Calculated properties

W substituting for Al at the Σ5 (310)[001] symmetric tilt grain boundary in IrAl with the CsCl structure (substitutional at the most open Al site, one solute per 0.85 nm²) was studied in r2SCAN meta-GGA (remark: not checked against measurements), where its segregation energy E_seg (zero: solute substituting in bulk IrAl, negative: bound) equals -2.44 eV.